Computed values

According to r2SCAN, a dilute Ga solute in AlB2-type NbB2 (space group P6/mmm) has a solution enthalpy ΔH_sol of gallium of 3.03 eV, a ΔH_sol(Ga) at saturation of 3.03 eV and a V(cell with one Ga solute) − V(pristine cell) of 0.1 Å^3. At the r2SCAN level, a single gallium impurity atom in Ta3W (space group #71) shows a solution enthalpy ΔH_sol of gallium of -0.19 eV, a ΔH_sol(Ga) at saturation of 0.72 eV and a V(cell with one Ga solute) − V(pristine cell) of -0.4 Å^3. At the r2SCAN level, a single gallium impurity atom in Ir3B2 (space group #43) shows a solution enthalpy ΔH_sol of gallium of 0.24 eV, a ΔH_sol(Ga) at saturation of 1.22 eV and a V(cell with one Ga solute) − V(pristine cell) of 0.6 Å^3. According to r2SCAN, a single gallium impurity atom in C40 tantalum disilicide (space group #181) has a solution enthalpy ΔH_sol of gallium of 0.08 eV, a ΔH_sol(Ga) at saturation of 0.08 eV, a V(cell with one Ga solute) − V(pristine cell) of 2.7 Å^3 and a change in heat of solution ΔH_sol on going from the elemental reference to saturation of 0.00 eV. According to r2SCAN, a single gallium impurity atom in Ti6C5 (space group #12) has a solution enthalpy ΔH_sol of gallium of 2.50 eV, a ΔH_sol(Ga) at saturation of 3.55 eV and a V(cell with one Ga solute) − V(pristine cell) of 11.9 Å^3. According to r2SCAN, a dilute Ga solute in B19 MoIr (space group Pmma) has a solution enthalpy ΔH_sol of gallium of -0.32 eV, a ΔH_sol(Ga) at saturation of 0.25 eV and a V(cell with one Ga solute) − V(pristine cell) of 0.4 Å^3.